DFT results

HSE06 on r2SCAN+rVV10 geometries run on calcium and titanium co-doped GaN, hexagonal BN-like polymorph with planarity enforced, 16.7% and 16.7% of cation sites respectively, in-plane lattice fixed to that of wurtzite (0001) at 0% biaxial strain, one Ga32Ca8Ti8N48 special quasirandom structure (remark: this method missed its lab check) finished: theoretical bandgap (counting any defect levels) = 2.29 eV
HSE06 on r2SCAN+rVV10 geometries run on zb-Al0.67Sc0.33N with 4.17% P on the anion sublattice, cell and ions relaxed to zero stress, single Al32Sc16P2N46 SQS cell (remark: this method missed its lab check) finished: theoretical bandgap (counting any defect levels) = 3.16 eV
HSE06 on r2SCAN+rVV10 geometries run on vacancy-compensated Gd-doped Pca2₁ HfO2, Gd on 12.5% of cation sites and vacancies on 3.12% of O sites, (111) film, -2% biaxial strain, Hf28Gd4O62 SQS cell, homogeneous polarization switching with polar and spacer layers interchanged (remark: includes an atom's hop to another site; 4f levels left out) finished: theoretical bandgap (at the transition state) = 5.40 eV
HSE06 on r2SCAN+rVV10 geometries run on wurtzite ZnO with 8.33% Li and 8.33% Y on the cation sublattice, cell relaxed to zero stress, single Zn40Li4Y4O48 SQS, lowest-energy polarization inversion path found with no imposed uniformity, 48 f.u. finished: theoretical bandgap (at the transition state) = 2.70 eV
DFT (PBEsol) run on zb-AlN:Li,Ta with Li on 8.33% and Ta on 8.33% of cation sites, cell and ions relaxed to zero stress, single Al40Li4Ta4N48 SQS cell (remark: the same calculation in HSE06 missed its lab check) finished: theoretical bandgap (counting any defect levels) = 0.60 eV
r2SCAN meta-GGA run on zinc blende GaN with As on 2.08% of the anion sites, stress-free, Ga48N47As cell (remark: the same calculation in HSE06 missed its lab check) finished: theoretical bandgap (counting any defect levels) = 1.84 eV
DD-PBE0 on r2SCAN+rVV10 geometries run on SrZrO3 (perovskite, 8 f.u.) with Ga-for-Zr substitution (×2) and O vacancy (×1), lowest-energy configuration found, zero stress, space group Amm2 (remark: not checked against measurements) finished: theoretical bandgap = 5.15 eV
DFT-LDA run on Hf0.5Zr0.5O2:(Ca,W) in the polar Pca2₁ phase, on 3.12% and 3.12% of cation sites respectively, cell and ions relaxed to zero stress, single Hf15Zr15CaWO64 SQS cell (remark: not checked against measurements) finished: theoretical bandgap (counting any defect levels) = 2.46 eV
HSE06 hybrid DFT run on Al–Y co-doped polar o-phase HfO2 (Pca2_1) with Al on 3.12% and Y on 3.12% of cation sites, compensated by vacancies on 1.56% of O sites, cell and ions relaxed to zero stress, single Hf30AlYO63 SQS cell (remark: not checked against measurements) finished: theoretical bandgap (counting any defect levels) = 5.48 eV
HSE06 on r2SCAN+rVV10 geometries run on magnesium and titanium co-doped AlN, hexagonal BN-like polymorph with planarity enforced, 16.7% and 16.7% of cation sites respectively, in-plane lattice fixed to that of wurtzite (0001) at -3% biaxial strain, one Al32Mg8Ti8N48 special quasirandom structure (remark: this method missed its lab check) finished: theoretical bandgap (counting any defect levels) = 1.61 eV
r2SCAN+rVV10 run on Sc- and H-doped o-ZrO2 (Pca2₁), Sc on 6.25% of cation sites and H on 3.12% of anion sites, cell and ions relaxed to zero stress, single Zr30Sc2O62H2 SQS cell (remark: not checked against measurements) finished: theoretical bandgap (counting any defect levels) = 4.33 eV
HSE06 on r2SCAN+rVV10 geometries run on antipolar Pbca-HfO2 with 12.5% of the host cations replaced by yttrium and 3.12% of the oxygen sites left vacant to compensate, epitaxial constraint: polar phase (001), biaxial strain 0%, orientation of lowest energy for this phase, 1 SQS, Hf28Y4O62 (remark: not checked against measurements) finished: theoretical bandgap (counting any defect levels) = 5.47 eV